DFT results

hexagonal La₂O₃ in P-3m1, germanium-fluorine pair (Ge_La–F_O), charge -1, spin 1/2, on the O site with 4 La at a mean 2.39 Å, about C1 symmetry, nucleus: La with 7 O at 2.35 to 2.81 Å, 3.9 Å from the atom with the most spin by DD-PBE0 on HSE06 geometries (remark: this charge is never the stable one; the isotropic part lacks core polarization) → isotropic hyperfine constant a_iso of ¹³⁹La 16.1 MHz, b(¹³⁹La) (A∥ = a_iso + 2b) 1.94 MHz